{"compound": "hydroxylated wurtzite ZnO(0001), with 5.6 bridging OH per nm²", "system": "surface Zn atom (bonded to 3 O, and to S of the adsorbate; 1.2 Å below the adsorbate-free surface's top heavy atom) beside the adsorbed product of the step OH* + H2S → SH* + H2O, coverage 0.92 per nm²", "method": "r2SCAN+rVV10", "remark": "the slab has an unscreened polarization field; the product may have lower forms", "d_min(Zn–O) [angstrom]": 1.97, "maximum bond distance r_max(Zn–O) [angstrom]": 1.98, "bond length between surface Zn and adsorbate S [angstrom]": 2.28}